Q: What does r2SCAN+rVV10 give for Br1 In2 S1 (#12)?
A: The electron effective mass at 18° from [10−1] is 0.34 m₀, the electron effective mass along b is 0.37 m₀ and the electron effective mass at 15° from [101] is 0.48 m₀.

Task: estimate the r2SCAN meta-GGA result for Ag1 P2 (#14).
Answer: conduction-band effective mass at 4° from the normal to the (001) plane 0.44 m₀, electron effective mass along b 0.44 m₀ and electron m* at 4° relative to the a axis 0.49 m₀

Task: estimate the r2SCAN meta-GGA result for Mn1 S2 Sc2 Se2 (#8).
Answer: electron effective mass along b 0.36 m₀, conduction-band effective mass at 8° from the normal to the (001) plane 1.5 m₀ and electron m* at 8° relative to the a axis 3.6 m₀

Task: estimate the r2SCAN+rVV10 result for C14H16CdCl4N2 (#14).
Answer: me* along c 3.2 m₀ and electron effective mass along b 3.8 m₀

Task: estimate the r2SCAN+rVV10 result for Tl2ScNpS4 (P2/m).
Answer: electron effective mass at 11° from [101] 0.74 m₀, electron effective mass along b 0.94 m₀ and electron effective mass at 18° from [10−1] 1.8 m₀

Task: estimate the r2SCAN meta-GGA result for Ag2 K3 O4 (#63).
Answer: effective mass of electrons along the crystallographic a axis 2.4 m₀ and me* along c 2.8 m₀

Task: estimate the r2SCAN+rVV10 result for Cd1 Cl8 Ge2 Sn1 (#2).
Answer: electron effective mass at 9° from [1−10] 0.39 m₀, electron effective mass at 14° from [111] 1.1 m₀ and electron effective mass at 9° from [11−1] 1.6 m₀

Q: What does r2SCAN+rVV10 give for C14H11Br2N (#4)?
A: The electron effective mass along b is 8.3 m₀ and the electron m* at 4° relative to the a axis is 22 m₀.